At the DFT (LDA) level, SnGe$_{2}$S$_{3}$Se$_{3}$ (P31m) shows an energy of mixing from GeSSe and SnSSe in the P3m1 structure of 12.31 meV/atom.